Simulation summary

Within TASK on r2SCAN geometries, GaN (P63mc) at a doping level of 1.2×10²¹ cm⁻³ (2.78% substitution of Ga by Ti) (periodic array of neutral dopants, undoped r2SCAN lattice, site symmetry m, no SOC) (remark: not checked against measurements; another form is close in energy, and other methods may prefer it; dopant states pin the Fermi level, so the carrier count is an estimate) is found to have a Ti contribution to the conduction band minimum of 0.4 % and a spin splitting at the bottom of the conduction band (E_minority − E_majority) of 0.013 eV.